{"formula": "LaZr7Si4", "sg": "C2, #5", "case": "dopant pair: middle", "xc": "mBEEF", "remark": "doubtful: it includes the strain energy of another functional's geometry", "interaction energy of the pair (negative for attraction) [eV]": -0.147}
{"formula": "Nb8FeCo7Si8", "sg": "P-4m2, #115", "case": "widely separated impurity pair", "xc": "GAM", "remark": "doubtful: it includes the strain energy of another functional's geometry", "interaction energy of the pair (negative for attraction) [eV]": -0.042}
{"formula": "Cs4LiNi5S8", "sg": "Cm, #8", "case": "widely separated impurity pair", "xc": "r2SCAN+rVV10", "remark": "doubtful: it includes the strain energy of another functional's geometry", "interaction energy of the pair (negative for attraction) [eV]": -0.045}
{"formula": "Mg2Ag2Ga2Se5I", "sg": "P1", "case": "close pair", "xc": "DFT-HSE06", "remark": "doubtful: it includes the strain energy of another functional's geometry", "interaction energy of the pair (negative for attraction) [eV]": -1.097}
{"formula": "Al25Te2P27", "sg": "Imm2, #44", "case": "dopant pair: middle", "xc": "DFT-r2SCAN", "remark": "doubtful", "interaction energy of the pair (negative for attraction) [eV]": -0.251}
{"formula": "Ba7LaBi2Se4", "sg": "P1, #1", "case": "widely separated impurity pair", "xc": "r2SCAN+SOC", "remark": "doubtful: it includes the strain energy of another functional's geometry", "interaction energy of the pair (negative for attraction) [eV]": -0.102}
{"formula": "Pb6SnPTe6", "sg": "P1, #1", "case": "near configuration", "xc": "GFN1-xTB (tight binding)", "remark": "doubtful", "interaction energy of the pair (negative for attraction) [eV]": 0.810}
{"formula": "Mg7CdRh4", "sg": "C2, #5", "case": "dopant pair: middle", "xc": "rMS-RPBEl", "remark": "doubtful: it includes the strain energy of another functional's geometry", "interaction energy of the pair (negative for attraction) [eV]": 0.013}
{"formula": "Zr15C10N2O3", "sg": "Cm, #8", "case": "near configuration", "xc": "DFT-PBEsol", "remark": "doubtful", "interaction energy of the pair (negative for attraction) [eV]": 0.061}
{"formula": "Zr6V5BiC2", "sg": "Cm", "case": "close pair", "xc": "PET-OMAD-S (machine-learned potential)", "remark": "doubtful: the cells may differ in a second way, such as a distortion that only some of them made, so their differences needn't come from the stated change", "interaction energy of the pair (negative for attraction) [eV]": 0.135}
{"formula": "Zr7TaHg8", "sg": "Fmmm", "case": "close pair", "xc": "DFT-HSE06", "remark": "doubtful: it includes the strain energy of another functional's geometry", "interaction energy of the pair (negative for attraction) [eV]": -0.042}
{"formula": "Cd4GaP7", "sg": "P1, #1", "case": "widely separated impurity pair", "xc": "PET-OMAD-S (machine-learned potential)", "interaction energy of the pair (negative for attraction) [eV]": -0.158}
{"formula": "YHf5In8", "sg": "Cm, #8", "case": "dopant pair: middle", "xc": "MS-PBEl", "remark": "doubtful: it includes the strain energy of another functional's geometry", "interaction energy of the pair (negative for attraction) [eV]": -0.197}
{"formula": "B24C5As", "sg": "P1, #1", "case": "near configuration", "xc": "MACE-MPA-0 (machine-learned potential)", "remark": "doubtful: the cells may differ in a second way, such as a distortion that only some of them made, so their differences needn't come from the stated change", "interaction energy of the pair (negative for attraction) [eV]": 1.953}
{"formula": "Mg9CdAu6", "sg": "P-6", "case": "close pair", "xc": "optB88-vdW", "remark": "doubtful: it includes the strain energy of another functional's geometry", "interaction energy of the pair (negative for attraction) [eV]": 0.082}
{"formula": "Ag4Cd2Sn2Te7Se", "sg": "P1, #1", "case": "near configuration", "xc": "PET-OMAD-S+D3(BJ) (machine-learned potential)", "interaction energy of the pair (negative for attraction) [eV]": -0.010}